Computed values

formula & case & theory & remark & ¹⁷O quadrupole coupling C_Q (eQV_zz/h) [MHz] \\
\hline
am-InGaZnO$_4$ & O atom (bonded to 1 Ga and 2 Zn; to 2 Ga and 2 Zn without the defect; 3.12 Å from the defect) at an O vacancy (charge 0; the missing O was bonded to 1 In, 1 Ga and 2 Zn; nearest metals Ga at 1.8 Å, In at 2.3 Å, Zn at 2.5 Å, Zn at 2.5 Å and Zn at 3.2 Å) & HSE06 on r2SCAN geometries & such values missed their lab check; a learned potential made the glass & -4.10 \\
amorphous In-Ga-Zn-O (In:Ga:Zn = 2:1:1) & O atom (bonded to 3 In; 3.98 Å from the defect) at interstitial H (charge +1; as a hydroxyl; nearest metals In at 2.6 Å, Ga at 2.6 Å, In at 2.7 Å, Ga at 2.8 Å and In at 2.8 Å) & HSE06 on r2SCAN geometries & such values missed their lab check; a learned potential made the glass & -2.97 \\